An O atom (bonded to 2 In, 1 Ga and 1 Zn; 3.66 Å from the defect) at an O vacancy (charge 0; the missing O was bonded to 2 In and 1 Ga; nearest metals In at 1.7 Å, In at 1.8 Å, Ga at 2.4 Å, Ga at 3.5 Å and In at 3.7 Å) in amorphous InGaZnO4 (cooled at 270 K/ps) was studied in LAK on r2SCAN geometries (remark: such values missed their lab check; a learned potential made the glass; includes a lasting rearrangement of the glass), where its nuclear quadrupole coupling constant C_Q of ¹⁷O equals 1.99 MHz.